r2SCAN run on tetragonal ZnGeN2 [I-42d], +0.5% (001) biaxial strain finished: lattice constant a = 4.580 Å, lattice constant c = 8.706 Å, density = 6.038 g/cm³, mean distance to the nearest neighbour = 1.911 Å, shortest distance from N to its first shell of neighbours = 1.867 Å, longest distance from N to its first shell of neighbours = 2.042 Å
HSE06 run on Ca3SeC3 [P-6m2], -2.25% uniaxial strain along [0001] finished: lattice constant a = 4.090 Å, lattice constant c = 9.033 Å, density = 2.985 g/cm³, mean distance to the nearest neighbour = 2.114 Å, shortest distance from Se to its first shell of neighbours = 2.944 Å, longest distance from Se to its first shell of neighbours = 2.944 Å
HSE06+D3 run on rhombohedral AsAt3 [R-3], 3 GPa finished: lattice constant a = 7.033 Å, lattice constant c = 19.41 Å, density = 8.448 g/cm³, mean distance to the nearest neighbour = 2.831 Å, shortest distance from At to its first shell of neighbours = 2.831 Å, longest distance from At to its first shell of neighbours = 2.971 Å
r2SCAN run on trigonal GaIn2As2Sb [P3m1], +0.8% strain applied along the [0001] axis finished: lattice constant a = 4.315 Å, lattice constant c = 10.74 Å, density = 5.474 g/cm³, mean distance to the nearest neighbour = 2.597 Å, shortest distance from Ga to its first shell of neighbours = 2.469 Å, longest distance from Ga to its first shell of neighbours = 2.593 Å